Si-H oxidation in Si(SiH3)F2-H by ethaneperoxoic acid with HF in water (Si cluster model), multi-step oxidation pathway, 3 extra explicit waters, 1 mol L⁻¹ pre-associated etchant | PBE0-D3(BJ)/SMD//B3LYP-D4 (remark: this method missed its lab check; the change with temperature is unreliable) | log10 of the Eyring rate constant per bond (s⁻¹) at 80 °C and 1 M preassociated etchant 2.7
nitrogen adatom on bromine-terminated silicon (100)-(2×1) with one bromine atom on each dimer atom, 0.85/nm² coverage | r²SCAN+rVV10 (remark: distant slab atoms move, so it may depend on the cell's size; a bond of the surface opens) | shortest bond from adsorbate N to surface Si 1.74 Å
ZrAl2(s) formation via ZrCl4(g) + 6 Al(CH3)3(g) → ZrAl2(s) + 4 Al(CH3)2Cl(g) + 10 CH3(g) | optB88-vdW//rev-vdW-DF2 (remark: this method missed its lab check, putting depositions too far uphill) | ΔE_elec of reaction 17.07 eV | reaction Gibbs energy at 200 °C with all gaseous species at partial pressures of 1 bar 11.81 eV | reaction Gibbs energy at 300 °C with all gaseous species at partial pressures of 1 bar 10.88 eV | reaction Gibbs energy at 400 °C with all gaseous species at partial pressures of 1 bar 9.96 eV
SiH2I2 adsorbed on Ni-terminated δ-Ni2Si(100) (axes b < a < c) precovered with 13.4 Si per nm², A = 1.05 nm² | RPBE//rev-vdW-DF2 (remark: the same calculation in rev-vdW-DF2 missed its lab check on clean surfaces) | adsorption energy, with more negative values meaning stronger binding 0.29 eV